Compound  Space group  System  Theory  Remark  Electronic density of states near the Fermi level (within about 0.4 eV) [states/eV per atom]
ordered Ta₁.₅Nb₀.₅TiC₃  C2, No. 5  at 20 GPa  DFT-PBE  -  0.294
Ge2InScTe5  P-3m1  -  rev-vdW-DF2  -  0.284
Si₆C₅Ge  Cm, No. 8  -  PBE+rVV10L  -  0.081
TiNbW2S4Se4  P-6m2  -  r²SCAN+rVV10  -  0.414
L11 PtPd  R3̄m, No. 166  -  DFT (LDA)  doubtful  1.591
cobalt nickel silicide (CoNi₄Si₁₀)  I4/mmm, No. 139  -1% biaxial strain in the (001) plane  DFT (LDA)  -  0.250
PbSi₅C₃Ge₃  P3m1, No. 156  at 8 GPa  DFT (LDA)  doubtful  0.270
tantalum tungsten titanium nitride (TaWTiN₃)  P6̄2c, No. 190  -  AM05  -  0.142